Calculated properties

Calculations on rock-salt LiCl in Fm-3m, #225 (+3% biaxial strain parallel to (110)) with r²SCAN yield a mean biaxial stress (tension positive) of 2.267 GPa.
With GGA-PBEsol, we obtain for wurtzite ZnO in P63mc (+3.6% biaxial strain in the (0001) plane, other dimensions held) a mean biaxial stress (tension positive) of 10.29 GPa.
With GGA-PBEsol, we obtain for TaGa3 in I4/mmm (-1.2% biaxial strain in the (001) plane) a mean biaxial stress (tension positive) of -4.359 GPa.
Calculations on CuAu-ordered Ga<sub>0.5</sub>Al<sub>0.5</sub>N (-1% biaxial strain parallel to (001)) with GGA-PBEsol (remark: doubtful) yield a mean biaxial stress (tension positive) of -2.883 GPa.
With GGA-PBEsol, we obtain for delafossite CuAlO<sub>2</sub> in R-3m, #166 (-0.5% biaxial strain parallel to (0001)) (remark: doubtful) a mean biaxial stress (tension positive) of -1.817 GPa.
With DFT-LDA, we obtain for B2 MgAg (+1.5% biaxial strain parallel to (001)) (remark: doubtful: the k-mesh, or the interpolation on it, may be too coarse) a mean biaxial stress (tension positive) of 1.294 GPa.
With DFT-LDA, we obtain for 3R-CuGaO<sub>2</sub> (under biaxial strain of +2% in the (0001) plane, other dimensions fixed) (remark: doubtful) a mean biaxial stress (tension positive) of 6.400 GPa.
Calculations on infinite-layer CaCuO<sub>2</sub> (-1% biaxial strain parallel to (100)) with PBE+D3(BJ) (remark: doubtful) yield a mean biaxial stress (tension positive) of -2.269 GPa.
With GGA-PBEsol, we obtain for fcc Cu (-1.5% biaxial strain parallel to (001)) (remark: doubtful) a mean biaxial stress (tension positive) of -3.082 GPa.
With GGA-PBEsol, we obtain for CaGaSiH in P3m1 (+1.5% biaxial strain in the (0001) plane) (remark: doubtful) a mean biaxial stress (tension positive) of 2.551 GPa.
Calculations on GaBNAs in P-6m2, #187 (under biaxial strain of +1% in the (0001) plane, other dimensions fixed) with PBE+D3(BJ) (remark: doubtful) yield a mean biaxial stress (tension positive) of 5.108 GPa.
With GGA-PBEsol, we obtain for BaCu<sub>2</sub>S<sub>2</sub> in I4/mmm, #139 (+1.5% biaxial strain parallel to (001)) (remark: doubtful) a mean biaxial stress (tension positive) of 1.829 GPa.
Calculations on cubic ZnSe (+2.4% biaxial strain parallel to (001)) with GGA-PBE (remark: doubtful) yield a mean biaxial stress (tension positive) of 1.716 GPa.
With GGA-PBEsol, we obtain for ordered Ga<sub>0.5</sub>Al<sub>0.5</sub>P in P-4m2, #115 (-1% biaxial strain parallel to (001)) (remark: doubtful) a mean biaxial stress (tension positive) of -1.518 GPa.
With GGA-PBEsol, we obtain for ScInGaN<sub>3</sub> in P3m1, #156 (under biaxial strain of +2.25% in the (0001) plane, other dimensions fixed) (remark: doubtful) a mean biaxial stress (tension positive) of 10.57 GPa.
Calculations on zinc-blende ZnS (under biaxial strain of +2.4% in the (001) plane, other dimensions fixed) with GGA-PBEsol (remark: doubtful) yield a mean biaxial stress (tension positive) of 3.557 GPa.
Calculations on wurtzite ZnTe in P63mc (-1.2% biaxial strain in the (0001) plane) with AM05 (remark: doubtful) yield a mean biaxial stress (tension positive) of -1.147 GPa.
Calculations on rock-salt BaS in Fm-3m, #225 (+2.4% biaxial strain parallel to (001)) with GGA-PBEsol yield a mean biaxial stress (tension positive) of 2.377 GPa.
With GGA-PBEsol, we obtain for wurtzite GaN in P6<sub>3</sub>mc, #186 (-0.8% biaxial strain parallel to (11-20)) (remark: doubtful) a mean biaxial stress (tension positive) of -3.373 GPa.
Calculations on NaPF<sub>6</sub> in Fm-3m, #225 (under biaxial strain of +4.5% in the (001) plane, other dimensions fixed) with r²SCAN yield a mean biaxial stress (tension positive) of 2.328 GPa.